First-principles data

crystal; symmetry; case; functional; remark; result
Mg4In4Sn; I4/mmm; -; DFT-r2SCAN; -; N(E) within ~0.2 eV of E_F 0.406 states/eV per atom
Na3HgF6; R3; Hg-site In, 1 out of 4; DFT-PBEsol; doubtful: the average over energy may be far from the value at the Fermi level itself, and can even change the other way; N(E) within ~0.4 eV of E_F 0.415 states/eV per atom